Simulation summary

| Crystal | Space group | Theory | Lowest ω_opt(Γ) (< 0 if imaginary) [1/cm] | ε∞ (isotropic average) | Static refractive index n(0) averaged over directions |
|---|---|---|---|---|---|
| ScIn2YN4 | C2/m | GGA-PBEsol | 118.5 | 9.009 | 3.001 |